DFT results

| crystal | system | method | remark | theoretical mean energy of the lowest minority-spin In p level in the gap (above the valence band edge) [eV] | theoretical bottom of the lowest minority-spin In p level in the gap (above the valence band edge) [eV] | theoretical top of the lowest minority-spin In p level in the gap (above the valence band edge) [eV] | filling of the lowest minority-spin In p level in the gap [%] | share on In of the lowest minority-spin In p level in the gap [%] |
|---|---|---|---|---|---|---|---|---|
| In-doped 3C-SiC (F-43m) with 3.12% of the C sites substituted (1.5×10²¹ cm⁻³) | periodic array of neutral dopants, at the undoped r2SCAN lattice, no spin-orbit coupling | HSE06 on r2SCAN geometries | not checked against measurements | 1.67 | 1.67 | 1.67 | 100 | 32 |